Calculated properties

BaY2Ag3 (space group P4/mmm) | r²SCAN | phonon-limited basal-plane resistivity at 300 K 22.74 micro-ohm cm | phonon resistivity ρ$_{ph}$ parallel to c at T = 300 K 71.51 micro-ohm cm | total EPC strength λ 0.407 | 300 K electron mean free path 5.392 nm
Ti$_2$TaW$_3$ (space group P3m1) | r²SCAN | phonon-limited basal-plane resistivity at 300 K 19.96 micro-ohm cm | phonon resistivity ρ$_{ph}$ parallel to c at T = 300 K 17.94 micro-ohm cm | total EPC strength λ 0.426 | 300 K electron mean free path 5.151 nm
Mg$_5$Ag (space group R32) | GGA-PBEsol | phonon-limited basal-plane resistivity at 300 K 5.955 micro-ohm cm | phonon resistivity ρ$_{ph}$ parallel to c at T = 300 K 4.474 micro-ohm cm | total EPC strength λ 0.210 | 300 K electron mean free path 26.42 nm
YCo2BSi (space group I4mm) | r²SCAN | phonon-limited basal-plane resistivity at 300 K 22.47 micro-ohm cm | phonon resistivity ρ$_{ph}$ parallel to c at T = 300 K 9.343 micro-ohm cm | total EPC strength λ 0.287 | 300 K electron mean free path 8.405 nm